Computed values

| Crystal | Symmetry | System | Method | Remark | Result |
|---|---|---|---|---|---|
| orthorhombic tridymite (SiO2) | C2221 | -1% uniaxial strain along [100] | DFT-PBEsol | doubtful | hole mass (harmonic mean over directions) 2.503 m_e |
| Mg4LaGe3 | P4/mmm | - | DFT-PBEsol | - | bulk modulus 59 GPa |
| Tl2Pd3Se4 | Fmmm | - | LC-ωPBE | - | theoretical band gap 4.11 eV |
| SSe₃VW | P3m1, no. 156 | - | r2SCAN+rVV10 | - | density of states within about 0.2 eV of the Fermi level 0.521 states/eV per atom |